Computed values

1. MgZr3Cu2NiAl2 in Amm2, no. 38: r2SCAN formation energy per atom -0.42 eV atom⁻¹
2. CrCo5 in P-62m, no. 189: PBEsol (remark: doubtful) formation energy per atom 0.01 eV atom⁻¹
3. ordered In0.75Ga0.25N in I-42m, no. 121: TASK calculated band gap 0.74 eV
4. LiBeN in P2_1/c, no. 14: DD-RSH-CAM calculated lowest direct bandgap 5.132 eV
5. Sc2SnS4 in C2/m, no. 12: HSE06 volume per atom 23.6 Å³/atom
6. RbLiZnS2 in C2/c, +4.5% biaxial strain in the (100) plane: r2SCAN unit-cell parameter a 7.377 Å, b-axis lattice constant 11.68 Å, cell parameter along the c axis 6.612 Å, mass density 3.171 g/cm^3, mean nearest-neighbour (NN) spacing 2.626 Å, shortest Zn–neighbor distance in the first coordination shell 2.393 Å
7. Hf6PtAl2 in P-62m, no. 189, at 6 GPa: r2SCAN relative change in volume ΔV/V_0 -4.168 %
8. Ga5P3As2 in I-4m2: PBEsol formation energy per atom -0.36 eV atom⁻¹